Calculated properties

At the HSE06 on r2SCAN geometries level, an H atom (of a hydroxyl; nearest O at 0.975 and 1.99 Å; its O has Zn at 2.11 Å (which has 4 O), In at 2.24 Å (5 O), Zn at 2.25 Å (4 O)) at interstitial H (charge +1; as a hydroxyl; nearest metals Zn at 2.4 Å, Zn at 2.4 Å, Ga at 2.7 Å, In at 2.9 Å and Zn at 3.4 Å) in low-density a-InGaZnO4 (ρ = 4.75 g/cm³) (remark: such values missed their lab check, which had only other elements; a learned potential made the glass) shows a ²H quadrupole coupling constant C_Q of 0.272 MHz and an EFG asymmetry parameter η of 0.05.